Calculations on TS2 for Sn–O cleavage in Sn(OH)F2-OSn(OH)3 (SnO2 cluster model) by HF + H3O⁺ in water (3 further explicit waters, etchant at 1 mol/L, its parts already together, a path on which the metal first binds the new group; at this point: Sn-O breaks) with B3LYP-D4/C-PCM yield a Sn–O distance to the leaving group of 2.754 Å and an absolute value of the imaginary frequency of 76 cm-1. Calculations on the first saddle point on the reaction path for Sn–O bond rupture by HCl in water-solvated Sn(OH)-OSnOH (cluster model for SnO) (3 further explicit waters, etchant at 1 mol/L, its parts already together, a path on which the metal first binds the new group; at this point: Sn-Cl forms, Sn-O breaks and H transfer) with B3LYP-D4/C-PCM yield a Sn–O distance to the leaving group of 2.168 Å, an absolute value of the imaginary frequency of 699 cm-1, an internuclear distance of the nascent Sn–Cl bond of 3.218 Å and an angle between the forming bond and the leaving-group bond of 68 deg. With B3LYP-D4/C-PCM, we obtain for the second transition structure in the aqueous cleavage of the Sn-O bond of Sn(OH)3-OSn(OH)3 (a cluster model of SnO2) by HF2⁻ in the presence of NH4⁺ (3 further explicit waters, etchant at 1 mol/L, its parts already together, a path on which the metal first binds the new group; at this point: Sn-F forms) a Sn–O distance to the leaving group of 2.061 Å, an absolute value of the imaginary frequency of 90 cm-1, an internuclear distance of the nascent Sn–F bond of 3.033 Å and an angle between the forming bond and the leaving-group bond of 76 deg.